First-principles data

When Y2ZnGa2 in C2/m is calculated with r²SCAN, the resistivity times mean free path along worst axis is 33.8 ×10⁻¹⁶ Ω m² and the spin polarisation of current is 11 %. When TmMn2 in P63/mmc is calculated with r²SCAN, the resistivity times mean free path along worst axis is 57.0 ×10⁻¹⁶ Ω m². When Mn2CuSn2 in Pmma is calculated with r²SCAN, the resistivity times mean free path along worst axis is 39.3 ×10⁻¹⁶ Ω m². We ran r²SCAN+rVV10 on Ca6CuN in C2/m and found that its resistivity times mean free path along worst axis is 28.1 ×10⁻¹⁶ Ω m².